| Formula | Space group | Functional | Result |
|---|---|---|---|
| FeIr$_{7}$ | Fm-3m | r²SCAN-L | electronic DOS in a window of about ±0.4 eV centered on the Fermi energy 0.932 states/eV per atom; maximum site-projected spin moment 2.947 μ_B |
| TaCu$_{3}$Al$_{2}$ | P6$_{3}$/mmc | AM05 | electronic DOS in a window of about ±0.4 eV centered on the Fermi energy 0.350 states/eV per atom |